First-principles data

r2SCAN+U shifted to the HSE06 gap gives MgNiO3 (space group Pnma) a static index of refraction (electronic only) of 3.51, an ε_∞ of 12.3, an index of refraction n for 589 nm light of 3.97, an optical anisotropy Δn in the long-wavelength limit of 0.428, a refractive-index anisotropy at 589 nm of 1.122 and a direct absorption onset at α = 1 μm⁻¹ of 1.22 eV.
DFT-r2SCAN predicts that InLa₂N₃ (space group No. 15) has a 11 component of the elastic stiffness tensor in Voigt notation of 112 GPa, a 12 component of the elastic stiffness tensor in Voigt notation of 75.5 GPa, a 13 component of the elastic stiffness tensor in Voigt notation of 64.3 GPa, a 22 component of the elastic stiffness tensor in Voigt notation of 218 GPa, a 23 component of the elastic stiffness tensor in Voigt notation of 66.9 GPa and a 33 component of the elastic stiffness tensor in Voigt notation of 148 GPa.